Simulation summary

protolytic elimination of HCl from W(NH2)Cl4 + NH3 to form W(NH2)2Cl3 in the gas phase by ωB97M-V//ωB97X-D3(BJ) (remark: this method missed its lab check on activation energies; strong spin-orbit coupling is left out) => activation enthalpy at 298 K (from separated reactants, doublet path) 20.2 kJ/mol
aqueous cleavage of the Si-H bond of Si(OH)-H on an edge of a ten-atom cage cut from silicon and capped with H, as on a (100) face (a cluster model of silicon) by water (helped by NH3), 3 additional explicit water molecules, 1 M etchant, associative mechanism by LC-ωPBE-D3(BJ)/SMD//B3LYP-D4 (remark: this method missed its lab check; no saddle was found, so a constrained structure stands in for it) => Gibbs energy of the second transition state relative to the separated reactants (Si-H breaks, 25 °C) 75.8 kJ/mol